Crystal & Case & Functional & Remark & Result \\
\hline
amorphous InGaZnO₄ & O atom (bonded to 2 In, 1 Ga and 1 Zn at 1.85 to 2.42 Å), melt-quench model no. 6, without defects & r²SCAN with semicore states & such values missed their lab check; a learned potential made the glass & NQCC C_Q for ¹⁷O -2.80 MHz \\
amorphous InGaZnO_x (In/Ga/Zn molar ratio 2/1/1) & O atom (bonded to 2 In, 1 Ga and 1 Zn; 3.39 Å from the defect) at interstitial H (charge +1; as a hydroxyl; nearest metals Zn at 2.5 Å, In at 2.5 Å, In at 2.6 Å, Ga at 2.7 Å and In at 3.1 Å) & HSE06 on r²SCAN geometries & such values missed their lab check; a learned potential made the glass & NQCC C_Q for ¹⁷O 3.38 MHz \\
amorphous Ga₂O₃ & O atom (bonded to 2 Ga at 1.78 Å), melt-quench model no. 2, without defects & r²SCAN & such values missed their lab check; a learned potential made the glass & NQCC C_Q for ¹⁷O 4.85 MHz; EFG tensor asymmetry 0.78 \\
amorphous InGaO_x (In/Ga = 2/1) & O atom (bonded to 4 In at 2.05 to 2.43 Å), melt-quench model no. 2, without defects & HSE06 on r²SCAN geometries & such values missed their lab check; a learned potential made the glass & NQCC C_Q for ¹⁷O -3.34 MHz \\
amorphous In-Ga-Zn oxide (In:Ga:Zn = 1:2:1) & O atom (bonded to 2 In, 1 Ga and 1 Zn at 1.95 to 2.27 Å), defect-free, quenched sample 2 & HSE06 on r²SCAN geometries & such values missed their lab check; a learned potential made the glass; the sign means little, as η is near 1 & NQCC C_Q for ¹⁷O -1.96 MHz \\
amorphous InGaO_x (In/Ga = 1/1) & O atom (bonded to 1 In and 2 Ga at 1.81 to 2.30 Å), melt-quench model no. 2, without defects & HSE06 on r²SCAN geometries & such values missed their lab check; a learned potential made the glass & NQCC C_Q for ¹⁷O 6.39 MHz \\
amorphous InGaO_x (In/Ga = 3/1) & O atom (bonded to 4 Ga; 3.19 Å from the defect) at interstitial H (charge +1; as a hydroxyl; nearest metals In at 2.4 Å, Ga at 2.6 Å, In at 2.7 Å, In at 2.9 Å and Ga at 3.2 Å) & r²SCAN & such values missed their lab check; a learned potential made the glass & NQCC C_Q for ¹⁷O 2.76 MHz; EFG tensor asymmetry 0.43 \\
amorphous InZnO_x (In/Zn = 1/1) & O atom (bonded to 1 In and 3 Zn at 1.92 to 2.16 Å), melt-quench model no. 1, without defects & LAK on r²SCAN geometries & such values missed their lab check; a learned potential made the glass & NQCC C_Q for ¹⁷O 2.20 MHz \\
amorphous In-Ga-Zn oxide (In:Ga:Zn = 4:2:3) & O atom (bonded to 2 In and 1 Ga; 2.85 Å from the defect) at an O vacancy holding one H (charge +1; as H on metal; the missing O was bonded to 3 In and 1 Zn; nearest metals In at 2.1 Å, In at 2.3 Å, Zn at 2.4 Å, In at 2.7 Å and Zn at 3.1 Å) & r²SCAN & such values missed their lab check; a learned potential made the glass & NQCC C_Q for ¹⁷O 4.20 MHz; EFG tensor asymmetry 0.45 \\
amorphous InZnO_x (In/Zn = 1/2) & O atom (bonded to 1 In and 3 Zn; 2.86 Å from the defect) at an O vacancy (charge 0; the missing O was bonded to 1 In and 3 Zn; nearest metals In at 1.3 Å, Zn at 1.7 Å, Zn at 2.4 Å, Zn at 2.6 Å and Zn at 3.5 Å) & LAK on r²SCAN geometries & such values missed their lab check; a learned potential made the glass & NQCC C_Q for ¹⁷O 2.25 MHz \\
amorphous InGaZnO_x (In/Ga/Zn molar ratio 1/1/2) & O atom (bonded to 1 In and 2 Ga at 1.83 to 2.05 Å), melt-quench model no. 5, without defects & HSE06 on r²SCAN geometries & such values missed their lab check; a learned potential made the glass & NQCC C_Q for ¹⁷O 5.41 MHz \\
amorphous In-Ga-Zn oxide (In:Ga:Zn = 1:3:2) & O atom (bonded to 3 In and 1 Ga at 1.92 to 2.47 Å), defect-free, quenched sample 1 & r²SCAN with semicore states & such values missed their lab check; a learned potential made the glass & NQCC C_Q for ¹⁷O 2.43 MHz \\